Calculated properties

EAM (force field) gives MoW₅Co₂ in P4̄m2 a volume of 15.6 A^3/atom.

PET-MAD-S 1.6 (machine-learned potential) predicts that Mg₄N₂BrI in R3̄m (remark: without LO-TO splitting) has a highest Γ-point phonon frequency of 536 cm^-1.

TM predicts that BaCu₂P₄ in Fddd (remark: doubtful: it includes the strain energy of another functional's geometry) has a ΔEf of -0.26 eV per atom.

MACE-MPA-0 (machine-learned potential) predicts that CsKPdO2 in C2/m has a volume of 20.4 A^3/atom.